r2SCAN predicts that triclinic Rb8Li8Mg7MoO16 [P1, no. 1] has a mass per unit volume of 3.55 g/cc, an energy above the lowest-energy combination of other phases of 145 meV atom⁻¹ and an energy of cohesion of 4.03 eV per atom.